First-principles data

compound  system  theory  remark  C 1s photoelectron peak shift on the binding-energy scale, measured from C bonded to O and 2 C in Hacac vapour with heavy neighbours 1.25, 1.43 and 1.50 Å away [eV]  final-state (screening) part of the C 1s shift (relative to C bonded to O and 2 C in gaseous Hacac, 1.25, 1.43 and 1.50 Å from its heavy neighbours) [eV]
SiO₂ (amorphous, dried, strained and exposed Si, free OH: 1.4/nm²)  C atom (bonded to O and 2 C; one of 2 alike) of intact adsorbed acetylacetone (enol), coverage 0.69 per nm²  r2SCAN ΔSCF on r2SCAN+rVV10 geometries  not checked against measurements; one small patch, and a learned potential made the glass; the surface is metastable, as it has a lower form; at best metastable, as a reacted form is lower; less sure, as electrons probably drifted into a level that the hole pulls down  0.96  -1.10